Simulation summary

When boron phosphide (BP) (F-43m) (in shear on (111) along [-1-12], other stresses relaxed) is calculated with r2SCAN, the shear-induced dilatation at 21% shear strain is 0.8 %, the shear-induced dilatation at 24.5% shear strain is 1.0 %, the shear-induced dilatation at 26.2% shear strain is 1.2 %, the shear-induced dilatation at 28% shear strain is 1.4 % and the shear-induced dilatation at 31.5% shear strain is 3.0 %.

When RuSi (Pm-3m) (under a constant hydrostatic tension of 2 GPa, in tension along [111], other stresses relaxed, stress and strain counted from the hydrostatic state) is calculated with r2SCAN, the dilatation at 1% applied strain in tension is 0.3 %, the dilatation at 2.5% applied strain in tension is 0.8 % and the dilatation at 5% applied strain in tension is 1.7 %.